DFT results

compound; space group; case; method; surface energy γ [J m⁻²]
(10-10)-oriented Al6 Fe1 Ge2 surface; P-62m; 11.7-Å-thick slab; r²SCAN+rVV10; 0.86